Calculated properties

We ran DFT-r2SCAN on LuPdIn [P-62m] (r2SCAN structure) and found that its mean Fermi velocity is 5.25 ×10⁵ m/s.